First-principles data

SiO₂ layer on the (111) surface of silicon, Si atom (bonded to 1 F at 1.61 Å, 2 O at 1.63 Å and 1 Si at 2.32 Å; bonded to the added F; 1.3 Å into the amorphous SiO2 from the interface) at a Si dangling bond (backed by two O and one Si) with added F (charge 0; 1.6 Å into the amorphous SiO2 from the interface) in a stack
functional: HSE06 ΔSCF
remark: atoms' shifts narrowly missed their lab check; one small model of the interface; the frozen core made Si's shifts 12% too large in test molecules
Si 2p CLS vs. the same atom with the defect absent: 1.01 eV